Computed values

In3GaSe2S2 in R3m (under uniaxial strain of +3% in the [11-20] direction, other dimensions fixed) was studied in DD-RSH-CAM+SOC, where its calculated smallest direct gap equals 1.503 eV.
Na2MgC2O6 in R-3m was studied in evGW0@PBEsol, where its calculated smallest direct gap equals 7.397 eV.
In3Al3Sb2As4 in P3m1 (at a pressure of 2 GPa) was studied in r2SCAN+D4, where its calculated smallest direct gap equals 0.745 eV.
Within SOGGA, hexagonal GeSb4Te7 in P-3m1 (+0.8% uniaxial strain along [1-100]) is found to have a calculated smallest direct gap of 0.174 eV.